Calculations on Ca₂H₃B₅O₁₁ in C2, No. 5 with r2SCAN+SOC yield a VB spin splitting of 1 meV and a conduction-band spin splitting Δ_c of 0.00 meV. Calculations on Fe₂Co₃Ge in P3̄m1, No. 164 with DFT-r2SCAN yield a shear modulus G of 108 GPa, a Young modulus of 274 GPa, a Poisson ratio (ν) of 0.27, a density of 8.64 g/cm^3, an inverse volume compressibility of 200 GPa and a universal anisotropic index of 0.57. With r2SCAN+U, we obtain for Cu₆MoO₈ in Pm3̄, No. 200 a minimum Cu–O interatomic distance of 1.93 Å and a minimum Mo–O interatomic distance of 2.18 Å. Calculations on C₂₄H₂₄MnN₆O₈S₂ in P1̄, No. 2 with r2SCAN+rVV10 yield an elastic stiffness C44 of 10.3 GPa, an elastic stiffness C55 of 20.4 GPa, an elastic stiffness C66 of 9.6 GPa, an elastic stiffness C14 of -2.5 GPa, an elastic stiffness C15 of 6.6 GPa and an elastic stiffness C16 of -2.6 GPa. Calculations on CuFeBr₂Cl₂ in P1, No. 1 with r2SCAN+U+rVV10 yield a paramagnetic Curie–Weiss temperature of -19 K. Calculations on BaAu4Zn2 in I4/mmm with DFT-r2SCAN yield a ΔH_f of -0.4 eV atom⁻¹. With DFT-r2SCAN, we obtain for Ba₅(BO₃)₃Br in C222₁, No. 20 a hole effective mass along the a axis of 3.0 m₀, a hole effective mass along c of 5.9 m₀ and a hole effective mass along b of 6.8 m₀. Calculations on RuSeS in Fdd2 with DFT-r2SCAN yield a ΔE(VB1–VB2) of 0.00 eV. With DFT-r2SCAN, we obtain for barium hexafluoroplatinate in R3̄, No. 148 a ΔE(VB1–VB2) of 0.00 eV. Calculations on Ba₂GaSnN in P2₁/m, No. 11 with r2SCAN+rVV10 yield a gallium electric field gradient (V_zz) of 15.4 ×10²¹ V/m², an asymmetry parameter of the electric field gradient at Ga of 0.70, a size of the Ga NMR quadrupolar coupling C_Q of 63.6 MHz, a frequency of the uppermost Ga NQR line of 34.3 MHz, a tin electric field gradient (V_zz) of 9.48 ×10²¹ V/m² and an asymmetry parameter of the electric field gradient at Sn of 0.09. With DFT-r2SCAN, we obtain for Sc3P2Se in P63/mmc a free-carrier plasma frequency of 3.22 eV, an rms band velocity at the Fermi level of 5.53 ×10⁵ m/s, an interconnect figure of merit ρλ of 26.4 ×10⁻¹⁶ Ω m², an ω_p,min of 0.74 eV, a maximum Drude plasma frequency of 3.91 eV and a product of bulk resistivity and mean free path (ρ_0λ) along the optimal axis of 18.0 ×10⁻¹⁶ Ω m². Calculations on Mg₄Ir₃Zn in I4/mmm, No. 139 with DFT-r2SCAN yield an elastic stiffness C11 of 250 GPa, an elastic stiffness C12 of 36.9 GPa, an elastic stiffness C13 of 103 GPa, an elastic stiffness C33 of 182 GPa, an elastic stiffness C44 of 95.4 GPa and an elastic stiffness C66 of 29.4 GPa. With r2SCAN+SOC, we obtain for CaBeZr₂N₄ in Cmcm, No. 63 a VB spin splitting of 0.00 meV, a linear spin-splitting coefficient for holes of 0.00 eV Å, a conduction-band spin splitting Δ_c of 0.00 meV and a conduction band spin splitting parameter α_c of 0.00 eV Å. With DFT-r2SCAN, we obtain for Ca2TiPt3Ge4 in P-4m2 a Fermi-level density of states of 0.41 per eV per atom. Calculations on CsKMnCl₄ in P2₁/m, No. 11 with r2SCAN+U+rVV10 yield a number of electrons in occupied 5p states per Cs atom of 6.0, a barycentre of the filled part of the Cs 5p band referenced to the valence band edge E_v of -6.78 eV, a number of electrons in occupied 3p states per K atom of 6.0, a barycentre of the filled part of the K 3p band referenced to the valence band edge E_v of -12.23 eV, a number of electrons in occupied 3d states per Mn atom of 5.2 and a barycentre of the filled part of the Mn 3d band referenced to the valence band edge E_v of -2.51 eV. With DFT-r2SCAN, we obtain for the 119Sn Mössbauer spectrum of Y2AlSn in P21/m an isomer shift at Sn nuclei (CaSnO₃ or SnO₂ standard) of 1.76 mm/s, a quadrupole splitting ΔE_Q of Sn of 0.39 mm/s, a tin electric field gradient (V_zz) of -4.50 ×10²¹ V/m² and an asymmetry parameter of the electric field gradient at Sn of 0.45.